| Crystal | Space group | Functional | Formation energy [eV per atom] |
|---|---|---|---|
| Rb4NaNp3Se8 | R-3m | r2SCAN+rVV10 | -1.6 |